Computed values

When Ag2CeSi2 (space group I4/mmm, No. 139) is calculated with RPBE (remark: doubtful), the density of states within about 0.2 eV of the Fermi level is 1.327 states/eV per atom and the spin polarisation near the Fermi level is 73.42 %.